Task: estimate the DD-PBE0 on HSE06 geometries result for a complex of an aluminum substitutional on hafnium and a scandium substitutional on hafnium in ferroelectric orthorhombic hafnia (charge -1, spin 1/2, about C1 symmetry, nucleus: Hf with 7 O at 2.03 to 2.29 Å, 2.29 Å from the atom with the most spin) (remark: this charge is never the stable one; the electron may be partly the host's own; the isotropic part lacks core polarization).
Answer: isotropic ¹⁷⁷Hf hyperfine coupling a -8.94 MHz and axial ¹⁷⁷Hf hyperfine coupling b (A∥ = a + 2b) -0.23 MHz

Task: estimate the r2SCAN result for Cu substituting for Ti at the Σ3 (112)[1-10] symmetric tilt grain boundary in rock-salt TiN (areal solute density 1/0.88 nm⁻²) (remark: not checked against measurements).
Answer: Rice-Wang change in the work of separation per solute atom (negative if embrittling) (solute at its most stable site on either fracture surface) -0.54 eV, change in the work of separation per area (solute at its most stable site on either fracture surface) -0.10 J/m² and free-surface segregation energy from a substitutional site in bulk TiN (negative if bound) (solute at its most stable site on either fracture surface) -1.43 eV

Q: What does B3LYP-D4/C-PCM with 12 explicit outer waters give for aqueous-phase [Ce(C5H7O2)(H2O)6]3+ (square antiprismatic, singlet, ligand bound by 2 carbonyl O; ligand, in any protonation state: acetylacetonate)?
A: The mean bond length from Ce to the ligand's carbonyl O is 2.260 Å, the mean bond length from Ce to water is 2.459 Å, the number of hydrogen bonds donated to the outer waters is 12 and the number of hydrogen bonds accepted from the outer waters is 2.

Q: What does rev-vdW-DF2 give for the band of the bend of OH bonded to Si (the highest in wavenumber of 3 such; one mode per cell) at the reacting site after the step Hf-O-H* + ZnEt2 → Hf-O-ZnEt* + C2H6 (earlier: HfCl4 binds at O-H and loses Cl as HCl, then H2O replaces the grafted group's Cl with OH, releasing HCl (three times)) on low-cristobalite SiO2(101) (single-silanol coverage: 4.9 nm⁻²) (cell area 1.6 nm²) (remark: such values missed their lab check in r2SCAN+rVV10; the product may have lower forms)?
A: The harmonic wavenumber is 1048 cm-1.

Q: What does r2SCAN give for an In atom (bonded to 5 O; 3.28 Å from the defect) at an O vacancy (charge 0; the missing O was bonded to 5 Zn; nearest metals Zn at 1.7 Å, Zn at 1.8 Å, Zn at 2.0 Å, Zn at 2.1 Å and Zn at 2.5 Å) in amorphous In-Zn-O with In:Zn = 1:2 (remark: such values missed their lab check, which had only other elements; a learned potential made the glass; it may ionize in a larger cell)?
A: The quadrupole coupling C_Q of ¹¹⁵In is -179 MHz and the field-gradient asymmetry η is 0.79.

Task: estimate the HISS + one-dimensional multiphonon theory with HSE06 coupling result for an aluminum substitutional on germanium in alpha-quartz germania (total spin moment of 2 μB in the +1 charge state and 1 μB in the 0 charge state, with a metastable structure in the 0 charge state) (remark: the carrier changes its orbital on the way; from an extrapolated curve; near or past the s-wave limit, so it only shows fast capture; such values missed their lab check badly, and real capture can be far faster).
Answer: direct multiphonon capture cross-section at 300 K (hole capture at charge 0) 1.3e-14 cm²

Q: What does r2SCAN give for a selenium substitutional on oxygen in alpha-gallium(III) oxide?
A: The distance from the Se atom to its nearest neighbour, O (charge +6) is 1.71 Å, the displacement of the Se atom from the lattice site (charge +6) is 1.25 Å, the distance from the Se atom to its nearest neighbour, O (charge +5) is 1.71 Å, the displacement of the Se atom from the lattice site (charge +5) is 1.34 Å, the distance from the Se atom to its nearest neighbour, O (charge +4) is 1.77 Å and the displacement of the Se atom from the lattice site (charge +4) is 1.32 Å.

Task: estimate the HSE06 on r²SCAN geometries result for an O atom (bonded to 1 In and 2 Ga; 3.37 Å from the defect) at an O vacancy (charge +2; the missing O was bonded to 2 In and 2 Ga; nearest metals In at 2.1 Å, Ga at 2.2 Å, In at 2.2 Å, Ga at 2.5 Å and Ga at 3.7 Å) in amorphous In-Ga-O with In:Ga = 2:1 (remark: such values missed their lab check; a learned potential made the glass).
Answer: quadrupole coupling C_Q of ¹⁷O 3.15 MHz

Q: What does r2SCAN give for a Zn atom (bonded to 5 O at 1.94 to 2.25 Å) in amorphous In-Zn oxide (In:Zn = 5:1) (defect-free, quenched sample 5) (remark: such values missed their lab check; a learned potential made the glass)?
A: The quadrupole coupling C_Q of ⁶⁷Zn is -21.0 MHz and the field-gradient asymmetry η is 0.29.

Q: What does PBE0-D3(BJ)//ωB97X-D3(BJ) give for the exit-channel complex of the gas-phase WO2Cl2 + Ga(CH3)3 → WO2(CH3)Cl + Ga(CH3)2Cl ligand exchange (calculated as a singlet) (remark: not checked against measurements)?
A: The enthalpy at 298 K relative to the separated reactants is -116.1 kJ/mol.

Q: What does LC-ωPBE-D3(BJ)/SMD//B3LYP-D4 give for the aqueous cleavage of the Zr-O bond of Zr(OSiH3)2(OH)-OSiH3 (a cluster model of a silicate of Zr) by acid hydrolysis with H3O⁺ (3 further explicit waters, etchant at 1 mol/L, hydrolysis) (remark: this method missed its lab check; the metal has fewer neighbors than in many solids, so may react far more easily than its film; the metal may hold too few waters; ωB97M-V's barriers on metals are below measured ones; forms with a further bridge, which can be much lower, were left out)?
A: The Gibbs energy barrier at 25 °C (largest rise from the reactants or any minimum reached first) is 46.1 kJ/mol and the log10 of the Eyring rate per bond in s⁻¹ (25 °C, 1 mol/L of etchant) is 4.7.

Task: estimate the harmonic transition-state theory on optB88-vdW//rev-vdW-DF2 result for Ru(CO)5* dissociation to Ru(CO)4* and CO* on Al-precovered, Al-terminated RuAl(100) (14.9 added atoms/nm²) (surface cell area 1.61 nm²) (remark: the same calculation in rev-vdW-DF2 missed its lab check on clean surfaces' barriers; the surface itself rearranges; the layer is metastable; may be too fast, as any rise to the separated fragments isn't counted; further bonds break past the saddle).
Answer: log10 of the reaction probability per collision from the gas (300 °C) 0.0

Task: estimate the DD-r²SCAN result for a complex of a substitutional silicon atom and a carbon interstitial in diamond (carbon) (lowest-energy configuration for each charge state).
Answer: relaxation volume (charge 0) 19.2 Å³, slope of the formation energy with tensile biaxial strain in the (001) plane (charge 0, minimum over orientations) -1200 meV/%, slope of the formation energy with tensile biaxial strain in the (001) plane (charge 0, maximum over orientations) -618 meV/%, slope of the formation energy with tensile strain under uniaxial stress along [110] (charge 0, minimum over orientations) -641 meV/% and slope of the formation energy with tensile strain under uniaxial stress along [110] (charge 0, maximum over orientations) -284 meV/%

Q: What does r²SCAN on r²SCAN+rVV10 geometries give for γ-InSe in space group R3m with As on 3.12% of its Se sites, N(As) = 5.3×10²⁰ cm⁻³ (bulk, neutral dopants in a periodic supercell, site with 3 In neighbors below the layer midplane (along z), pristine r2SCAN+rVV10 lattice constants, 3m site symmetry, SOC neglected) (remark: not checked against measurements; another form is close in energy, and other methods may prefer it)?
A: The shift of the valence band edge on doping (aligned at the host's cores) is 0.133 eV, the spectral weight kept by the valence band edge is 90 %, the share of the valence band edge on As is 7.7 %, the shift of the conduction band edge on doping (aligned at the host's cores) is 0.055 eV, the spectral weight kept by the conduction band edge is 99 % and the share of the conduction band edge on As is 1.1 %.

Task: estimate the r2SCAN result for a Zn atom (bonded to 3 O; to 4 O without the defect; 2.43 Å from the defect) at interstitial H (charge -1; as a hydroxyl; nearest metals Zn at 2.1 Å, Zn at 2.3 Å, Zn at 2.4 Å, In at 2.5 Å and In at 2.7 Å) in amorphous In-Ga-Zn oxide (In:Ga:Zn = 2:1:3) (remark: such values missed their lab check; a learned potential made the glass; the structure isn't a minimum in HSE06; metals trap two of the electrons, and in HSE06 such forms are almost never as stable as charge +1; includes a lasting rearrangement of the glass).
Answer: quadrupole coupling C_Q of ⁶⁷Zn -14.2 MHz and field-gradient asymmetry η 0.51

Task: estimate the PBEsol result for rutile TiO2 with 1 Ga for Ti and 1 P for Ti in 16 formula units (lowest arrangement found, stress-free, space group P1) (remark: not checked against measurements; the rutile cell can't hold a distortion that may lower it).
Answer: lowest zone-center optical phonon (48-atom cell, no LO-TO splitting) 66 cm-1 and highest zone-center optical phonon (48-atom cell, no LO-TO splitting) 1005 cm-1

Task: estimate the DD-RSH-CAM result for a boron substitutional on tantalum in Aurivillius-phase SBT (space group Cmc21, orthorhombic).
Answer: transition level above valence band (+4/+3) 0.72 eV and transition level below conduction band (+4/+3) 3.71 eV

Q: What does DD-r²SCAN give for a complex of a carbon substitutional on silicon and a carbon substitutional on silicon in beta-silicon nitride (space group P63/m, hexagonal) (total spin moment of 0 μB in the -2 charge state and 1 μB in the -3 charge state, with a metastable structure in the -2 charge state) (remark: it has rearranged away from the named sites; one charge is never the lowest (negative U))?
A: The transition level above valence band (-2/-3) is 3.70 eV and the transition level below conduction band (-2/-3) is 3.25 eV.

Task: estimate the RPBE//rev-vdW-DF2 result for AlH(CH3) adsorbed on Al/Sc-terminated Al3Sc(111) precovered with 2.5 (MeCp) per nm² (2.03 nm² cell) (remark: the same calculation in rev-vdW-DF2 missed its lab check on clean surfaces; the surface itself rearranges; may include a further rebuilding of the surface).
Answer: formation energy (against Al(s) and CH4(g)) 0.62 eV

Task: estimate the r2SCAN result for tin diffusing interstitially in niobium diboride (NbB2) (space group P6/mmm, hexagonal).
Answer: magnetic moment of Sn (at the transition state) 0 μB, relaxation volume (at the transition state) 36.3 Å³, shortest Sn-B distance (at the transition state) 2.37 Å and shortest Sn-Nb distance (at the transition state) 2.59 Å

Q: What does HSE06 ΔSCF on r²SCAN+rVV10 geometries give for an F atom (bonded to Zr of the surface) of reacted SiMe3F (split into C3H9Si (on O) and F (on Zr)) on clean (-111) face of ZrO2 in the monoclinic phase (at a coverage of 0.75/nm²) (remark: its lab check passed, but had no case like this; other products may be lower)?
A: The core-level F 1s binding energy (from the vacuum level of the adsorbate-free surface, calibrated to one measured line) is 688.92 eV.

Task: estimate the PBEsol on rescaled r²SCAN geometries result for an additional Cl atom in a-W36Si14N50 (in one cell, at the most stable site, with nearby atoms W 2.51, N 2.67, N 2.69, W 2.72, N 2.82 Å away, without zero-point energy) (remark: not checked against measurements; a cell of the glass isn't fully settled; a learned potential made the glass).
Answer: solution energy at the most stable site (per atom, from Cl2 gas) -1.16 eV

Q: What does CCSD(T)//ωB97X-D3(BJ) give for the gas-phase dissociative ionization e⁻ + Ni(MeCp)(OH) → Ni(OH)⁺ + MeCp + 2 e⁻ (remark: not checked against measurements)?
A: The thermochemical threshold energy at 0 K is 12.25 eV.

Q: What does r2SCAN give for a complex of a substitutional boron atom and chromium at an interstitial site in diamond cubic silicon (Cs configuration, almost trigonal C3v, q = +1)?
A: The mean distance from B to 3 Si neighbours (for the defect's B, 64-site cell, one k-point) is 2.132 Å and the net spin moment is 4 μB.